First-principles data

Calculations on the (111) surface of AuCu3-type YSn3 (Pm-3m) (13.4 Å film) with DFT-PBE (remark: doubtful) yield an average DOS within approximately ±0.2 eV of the Fermi level of 0.552 states/eV per atom. With DFT-PBE, we obtain for the (11-20) surface of CuGa2SiN4 (P-6m2) (8.0 Å film) an average DOS within approximately ±0.2 eV of the Fermi level of 0.210 states/eV per atom. Calculations on a two-dimensional structure of tetragonal ordered Ta₂Se₀.₅S₀.₅ (P4mm, no. 99) (1 layer) with DFT-PBEsol yield an average DOS within approximately ±0.2 eV of the Fermi level of 0.639 states/eV per atom. Calculations on orthorhombic OsRuB₄(110) (Pmm2, no. 25) (7.3 Å film) with DFT-r2SCAN yield an average DOS within approximately ±0.2 eV of the Fermi level of 0.278 states/eV per atom. Calculations on a two-dimensional structure of rhombohedral CrCo₃O₈ (R-3m, no. 166) (1 layer) with DFT (LDA) yield an average DOS within approximately ±0.2 eV of the Fermi level of 0.831 states/eV per atom and a largest single-site spin moment (m_max) of 1.169 μB. With DFT-PBE, we obtain for the (001) surface of NiAl (P213) (11.6 Å film) an average DOS within approximately ±0.2 eV of the Fermi level of 0.341 states/eV per atom. Calculations on orthorhombic ordered Zr₀.₅Ti₀.₅C(010) (Pmmn, no. 59) (9.6 Å film) with DFT (LDA) yield an average DOS within approximately ±0.2 eV of the Fermi level of 0.210 states/eV per atom. With DFT-r2SCAN, we obtain for rhombohedral CdSnTe₃(11-20) (R3m, no. 160) (6.6 Å film) an average DOS within approximately ±0.2 eV of the Fermi level of 0.447 states/eV per atom. Calculations on the (010) surface of WMoGeSi3 (Amm2) (6.8 Å film) with DFT-PBE (remark: doubtful) yield an average DOS within approximately ±0.2 eV of the Fermi level of 0.646 states/eV per atom. With DFT-r2SCAN, we obtain for the (100) surface of YFe2Si2 (I4/mmm) (9.8 Å film) (remark: doubtful) an average DOS within approximately ±0.2 eV of the Fermi level of 0.946 states/eV per atom. With DFT-PBEsol, we obtain for tetragonal PdPb₂(101) (I4/mcm, no. 140) (11.1 Å film) an average DOS within approximately ±0.2 eV of the Fermi level of 0.476 states/eV per atom. With DFT-r2SCAN, we obtain for a (100) thin film of Ba₂PdO₃ (about 10 Å thick) an average DOS within approximately ±0.2 eV of the Fermi level of 0.252 states/eV per atom. With DFT-PBEsol, we obtain for palladium(001) (5.9 Å film) an average DOS within approximately ±0.2 eV of the Fermi level of 2.249 states/eV per atom. Calculations on trigonal CrNiTe₂(11-20) (P-3m1, no. 164) (8.0 Å film) with DFT-PBEsol yield an average DOS within approximately ±0.2 eV of the Fermi level of 0.767 states/eV per atom, a degree of spin polarisation around EF of 26.66 % and a largest single-site spin moment (m_max) of 3.185 μB. With DFT-PBE, we obtain for the (010) surface of CoNiGe2 (Pmn21) (10.7 Å film) an average DOS within approximately ±0.2 eV of the Fermi level of 0.836 states/eV per atom. With r2SCAN+D3(BJ)-ATM, we obtain for the (100) surface of La3Sc (Imm2) (5.4 Å film) an average DOS within approximately ±0.2 eV of the Fermi level of 1.594 states/eV per atom.